Computed values

compound, symmetry, method, mean longitudinal polar phonon [meV]
MgGa2SiN4, I-42m, DFT (r2SCAN), 96
scheelite-type silver periodate, -, DFT (r2SCAN), 28
Zn4SiS6, "Cc, no. 9", DFT (r2SCAN), 35
alpha-LaS2, P21/c, DFT (r2SCAN), 31
GeSi2S6, "C2/c, no. 15", DFT (r2SCAN), 44
Mg2ZnTeO6, R3, DFT (r2SCAN), 66
Rb2Zn3O4, "C2/c, no. 15", DFT (r2SCAN), 48
BaSi2-type barium digermanide, -, DFT (r2SCAN), 14
IrSb2, "P21/c, no. 14", DFT (r2SCAN), 24
RbSm2CuSe4, Cmcm, r²SCAN+rVV10 and r²SCAN, 22
CuBe2GaS4, "I-42m, no. 121", DFT (r2SCAN), 58
ordered Sr0.75Ca0.25SnO3, "Pm, no. 6", DFT (r2SCAN), 61